{"formula": "hexagonal GaTe", "case": "Lu_Te center, with 6.25% lutetium", "xc": "r2SCAN+D3(BJ)", "lattice parameter a [angstrom]": 4.046, "unit-cell parameter c [angstrom]": 16.53, "mean distance between the dopant and its 3 nearest neighbours [angstrom]": 2.897, "relative change in volume per atom [%]": -3.865}